DFT results

HSE06 gives Mg on Hf's site next to Sc on Hf's site in monoclinic HfO2 (space group P21/c) (in its lowest form at each charge) (remark: not checked against measurements) a V_rel (q = 0) of 0.7 Å^3.

r²SCAN gives a carbon–silicon defect pair (C_i–Si_C) in 4H-carborundum (space group P6_3mc) (ground-state configuration in each charge state) (remark: not checked against measurements) a V_rel (q = 0) of 23.8 Å^3, a slope of the defect formation energy versus biaxial strain in the (001) plane (tensile positive) for charge state 0 of -841 meV/%, a strain derivative of the defect formation energy for uniaxial stress along [100] (tensile strain positive), charge state 0, minimum over defect orientations of -413 meV/% and a highest slope of formation energy vs. tensile strain among defect orientations, uniaxial stress along [100], charge 0 of -191 meV/%.

HSE06 gives Zn on Al's site next to interstitial H in α-Al2O3 (space group R-3c) (in its lowest form at each charge) (remark: not checked against measurements) a V_rel (q = 0) of 7.4 Å^3, a slope of the defect formation energy versus biaxial strain in the (001) plane (tensile positive) for charge state 0 of -204 meV/%, a strain derivative of the defect formation energy for uniaxial stress along [100] (tensile strain positive), charge state 0, minimum over defect orientations of -110 meV/% and a highest slope of formation energy vs. tensile strain among defect orientations, uniaxial stress along [100], charge 0 of -49 meV/%.